{"formula": "As₂Fe₂LiZn", "sg": "Pmma, No. 51", "xc": "DFT-PBEsol", "lattice parameter a [Å]": 5.433, "unit-cell edge length b [Å]": 5.432, "c-axis lattice parameter [Å]": 5.670, "density [g/cm³]": 6.626, "mean distance to the closest neighbouring atom [Å]": 2.400, "shortest bond length from As to its first coordination sphere [Å]": 2.329}
{"formula": "MoSSe", "sg": "P-3m1, No. 164", "xc": "PBE+D3(BJ)", "lattice parameter a [Å]": 3.211, "c-axis lattice parameter [Å]": 12.40, "density [g/cm³]": 6.212, "mean distance to the closest neighbouring atom [Å]": 2.444}
{"formula": "Pb2Ge2Se3Te3", "sg": "Cm", "xc": "DFT (LDA)", "lattice parameter a [Å]": 18.80, "unit-cell edge length b [Å]": 4.056, "c-axis lattice parameter [Å]": 7.094, "density [g/cm³]": 7.445, "mean distance to the closest neighbouring atom [Å]": 2.747, "angle between the a and c axes of the conventional cell [deg]": 103.4}
{"formula": "ruthenium tetroxide", "sg": "C2/c, No. 15", "case": "at 6 GPa", "xc": "r²SCAN+D3(BJ)", "lattice parameter a [Å]": 8.635, "unit-cell edge length b [Å]": 4.025, "c-axis lattice parameter [Å]": 7.780, "density [g/cm³]": 4.539, "mean distance to the closest neighbouring atom [Å]": 1.685, "shortest bond length from O to its first coordination sphere [Å]": 1.684, "experimental value": "RuO4 (monoclinic, C2/c) at ambient pressure: density 3.29 g/cm³ (298 K)"}